Calculated properties

r²SCAN gives Cd at the Ag position in β-silver aluminium oxide (1 in 8) a unit-cell edge length a of 5.425 Å, a b-axis length of 6.971 Å, a c of 5.419 Å, an average bond length at the dopant site (4 nearest neighbors) of 2.288 Å and a relative change in volume per atom of 0.622 %.
r²SCAN gives Fe at the Al position in CoPtNiAl (space group Cm) (1 in 9) a unit-cell edge length a of 4.682 Å, a b-axis length of 2.705 Å, a c of 8.248 Å, an average bond length at the dopant site (12 nearest neighbors) of 2.626 Å and a relative change in volume per atom of -0.367 %.
r²SCAN+rVV10 gives TaW₂MoSe₈ (space group P-6m2) a unit-cell edge length a of 3.341 Å and a c of 26.12 Å.
r²SCAN gives Pb at the Sr position in Ba₂SrB₂O₆ (space group R-3m) (1 in 4) a unit-cell edge length a of 5.516 Å, a c of 18.86 Å, an average bond length at the dopant site (6 nearest neighbors) of 2.520 Å and a relative change in volume per atom of 0.280 %.
r²SCAN predicts that Mo5CrC6 (space group Imm2) has a unit-cell edge length a of 2.887 Å, a b-axis length of 16.70 Å and a c of 4.990 Å.
r²SCAN gives Ag at the Fe position (site 2 of 6) in MnFe₉CoPt (space group P4mm) (1 in 18) a unit-cell edge length a of 4.110 Å, a c of 8.935 Å, an average bond length at the dopant site (8 nearest neighbors) of 2.579 Å and a relative change in volume per atom of 2.781 %.
r²SCAN gives Sc₃Pt₂Ga (space group Immm) a unit-cell edge length a of 3.525 Å, a b-axis length of 4.358 Å, a c of 14.66 Å, a mass per unit volume of 8.769 g/cm^3, a mean nearest-neighbour distance of 2.718 Å and a Ga–neighbour distance averaged over the 12 closest atoms of 2.971 Å.
r²SCAN gives Se at the Br position (site 1 of 4) in CsTlBr₄ (cesium tetrabromothallate) (space group P2₁2₁2₁) (3.12% Se) a unit-cell edge length a of 6.972 Å, a b-axis length of 7.630 Å, a c of 18.14 Å, a mean distance between the dopant and the closest atom of 2.573 Å and a relative change in volume per atom of 0.274 %.